Calculated properties

## one F atom on free-standing graphene with a single C vacancy whose 3 rim atoms are replaced by N, TS geometry for crossing the membrane
r²SCAN+rVV10 results
guest harmonic frequency ω (highest mode, sheet held rigid): 853 cm-1
harmonic frequency of the adsorbate's 2nd highest mode (frozen substrate): 354 cm-1
ν̃ of the 3rd highest guest mode (rigid sheet, harmonic, imaginary as negative): -232 cm-1

## amorphous In-Ga-Zn-O (In:Ga:Zn = 2:3:1), O atom (bonded to 2 Ga and 1 Zn at 1.83 to 1.99 Å), defect-free, melt-quenched sample 4
DFT (r2SCAN) results
remark: such values missed their lab check; a learned potential made the glass
¹⁷O quadrupolar coupling constant C_Q: 5.77 MHz
asymmetry η_Q of the quadrupole coupling tensor: 0.50

## HfSiO4 [I41/amd], interstitial Ag
DFT (r2SCAN) results
remark: the spin is unsure; a lower state may be missing
unpaired electron count at charge +3: 0.0
unpaired electron count at charge +2: 1
unpaired electron count at charge +1: 0.0
unpaired electron count at charge -1: 0.0
Ag site-projected magnetic moment inside the PAW augmentation sphere, defect charge +2: 0.40 Bohr magnetons

## amorphous InZnO_x (In/Zn = 1/5), O atom (bonded to 1 In and 3 Zn; 2.81 Å from the defect) at interstitial H (charge -1; as H on metal; nearest metals Zn at 1.7 Å, Zn at 1.7 Å, Zn at 1.7 Å, Zn at 3.3 Å and Zn at 3.4 Å)
LAK on r²SCAN geometries results
remark: such values missed their lab check; a learned potential made the glass; usually not the lowest form at this charge
¹⁷O quadrupolar coupling constant C_Q: 2.00 MHz

## trimethylsilylated α-cristobalite SiO₂(101) (2.4 OSiMe3/nm², 2.4 OH/nm²), surface C atom (bonded to 3 H, and to C of the adsorbate; 0.1 Å below the adsorbate-free surface's top heavy atom) beside reacted COS (turned into C2H3OS (with CH3 from the slab, on Si)), surface coverage 0.61 nm⁻²
HSE06 ΔSCF on r²SCAN+rVV10 geometries results
remark: its lab check passed, but had no case like this; one of several forms of this termination; other products may be lower
C 1s BE (vs. E_vac of the adsorbate-free surface, one-point calibration to experiment): 290.04 eV

## aqueous Si(SiH₃)F₂-H + NH₂O⁻ reaction (Si-H cleavage, Si cluster model), 1 M etchant, 3 more waters treated explicitly, associative channel
ωB97M-V/C-PCM//B3LYP-D4 results
remark: this method missed its lab check; the change with temperature is unreliable
log10 of the pseudo-first-order Eyring rate constant per bond in s⁻¹ at 80 °C and 1 mol/L etchant: 3.6

## fluorinated α-Al2O3(0001), with 10.2 F per nm², ligand transfer F* + AlCl(CH3)2 → CH3* + AlFCl(CH3), which hands CH3 to a top Al atom (originally bonded to 2 O and 2 F; already with 2 CH3 in place of as many F), 1.37 nm² cell
rev-vdW-DF2//r²SCAN+rVV10 results
remark: not checked against measurements; other bonds change too; the product has a lower form; the starting surface has a lower form
overall reaction energy, separated reactants to separated products: 3.21 eV
E_des(product): 2.19 eV

## amorphous Si₃N₄ functionalized with NH₂ (4.3/nm²) and NH (4.3/nm²), etch step (*N)SiF3 + HCl(g) → *NH + SiClF3(g) (HCl breaking the last Si-N back bond; once the site has reacted with 2 HF), scission of the 1.68 Å bond at the Si with starting bonds Si-F 1.57, 1.58, 1.59 Å and Si-N 1.68 Å, in-plane cell area 1.16 nm²
r²SCAN+rVV10 results
remark: its edge-sharing tetrahedra may be unusually reactive; one patch of a glass that a learned potential made; one site of one small amorphous model; the reference surface relaxed to a lower form; the surface is metastable, as it has a lower form
highest occupied orbital energy ε_HOMO of the slab relative to E_vac (post-step, any volatile product removed): -4.53 eV
E_LUMO of the reacted slab (E_vac = 0, any gas product removed): -0.73 eV
outward surface dipole change per cell from before to after the step, with any gas-phase product removed: 0.36 e Å

## amorphous In-Ga-Zn oxide (In:Ga:Zn = 2:1:3), O atom (bonded to 1 In and 3 Zn; 3.17 Å from the defect) at an O vacancy holding two H (charge 0; as two H on metals; the missing O was bonded to 3 In and 1 Zn; nearest metals In at 2.0 Å, In at 2.1 Å, Zn at 2.5 Å, In at 2.6 Å and Zn at 3.2 Å)
DFT (r2SCAN) results
remark: not checked against measurements; a learned potential made the glass; with the core hole its sign may differ
ΔE_B(O 1s, initial state) with respect to the pristine-film O average: -0.08 eV
initial-state contribution to the O 1s binding energy shift, referenced to the same atom with no defect present: 0.06 eV

## free-standing (-101) slab of monoclinic (P21/c) HfO₂ with 8 cation layers, NH₃ adsorbed on both faces, 3 per 35 Å² on each
one-shot HSE06 on r²SCAN+rVV10 orbitals and geometries results
remark: not checked against measurements; some molecules are loosely bound and turn easily; sensitive to the arrangement of H; the k-mesh can miss a band edge
average ionization potential of the two surfaces: 5.33 eV
mean electron affinity of the two faces: 0.72 eV

## amorphous GaZnO_x (Ga/Zn = 1/1), Zn atom (bonded to 4 O; 3.83 Å from the defect) at an O vacancy holding one H (charge +1; as H on metal; the missing O was bonded to 2 Ga and 1 Zn; nearest metals Ga at 1.8 Å, Zn at 2.0 Å, Ga at 2.8 Å, Ga at 3.5 Å and Ga at 3.6 Å)
HSE06 on r²SCAN geometries results
remark: such values missed their lab check; a learned potential made the glass
⁶⁷Zn quadrupolar coupling constant C_Q: 16.1 MHz

## the first transition state in the aqueous cleavage of the Si-N bond of Si(OH)3-NH2 (a cluster model of silicon nitride) by HF2⁻, 6 further explicit waters, etchant at 1 mol/L, associative path; at this point: Si-F forms
B3LYP-D4/C-PCM results
distance between the central Si and the leaving N: 1.854 Å
unsigned wavenumber of the imaginary mode: 114 cm-1
forming Si–F bond distance: 2.453 Å
angle θ between the incipient bond and the bond to the leaving group (LG): 172 °